{"formula": "CaHfPd6", "sg": "P4/mmm", "case": "Na substituting for Ca, 1 in 4", "xc": "DFT-r2SCAN", "substitution energy [eV]": 2.02}
{"formula": "rhombohedral Ba2BiTaO6", "case": "Sb substitutional on Bi, 1 out of 4", "xc": "DFT-PBEsol", "substitution energy [eV]": 0.08}
{"formula": "CsCaHF2", "sg": "P4/mmm", "case": "Na substitutional on Ca, 1 out of 6", "xc": "DFT-r2SCAN", "substitution energy [eV]": 4.53}
{"formula": "silver manganese titanium sulfide AgMnTiS4", "sg": "Imma", "case": "Pt substitutional on Ag, 1 out of 4", "xc": "DFT (LDA)", "remark": "doubtful: it includes the strain energy of another functional's geometry", "substitution energy [eV]": -0.12}
{"formula": "M'-lutetium orthotantalate", "sg": "P2/c", "case": "Sr substitutional on Lu, 1 out of 4", "xc": "r²SCAN+rVV10", "remark": "doubtful: it includes the strain energy of another functional's geometry", "substitution energy [eV]": 4.75}
{"formula": "ordered InP0.75Sb0.25", "sg": "Amm2", "case": "Te substitutional on Sb, 1 out of 4", "xc": "vdW-DF", "remark": "doubtful: it includes the strain energy of another functional's geometry", "substitution energy [eV]": -0.16}
{"formula": "Ga6Al2Se5S3", "sg": "P3m1", "case": "P substitutional on S (site 2 of 3), 1 out of 9", "xc": "HSE06+D3(BJ)", "remark": "doubtful: it includes the strain energy of another functional's geometry", "substitution energy [eV]": 2.15}
{"formula": "indium gallium aluminum antimonide In4GaAl3Sb8", "sg": "R3m", "case": "Si substitutional on In (site 1 of 2), 1 out of 8", "xc": "GAM", "remark": "doubtful: it includes the strain energy of another functional's geometry", "substitution energy [eV]": 0.95}